Computed values

1. cubic Ti3W in Fm-3m: EAM (force field) (remark: doubtful: the cell and its end members may not have kept one structure) mixing energy relative to W and Ti in the Im-3m structure 159.5 meV per atom